Calculated properties

Compound	Theory	Remark	Adatom–Co bond length (shortest) at the lowest-barrier diffusion transition state [Å]	Saddle-point height over the outermost atom of the clean surface, lowest-energy hopping path [Å]	QTAIM (Bader) charge at the saddle point of the lowest-barrier hop [e]	Magnitude of the Hirshfeld atomic spin population N↑ − N↓ of the adatom at the easiest hop's saddle point [μB]
isolated Ru adatom on Co(0001) whose top layer contains Cu at a fraction of 1/4	RPBE	the added element's arrangement is assumed	2.27	1.70	-0.07	2.20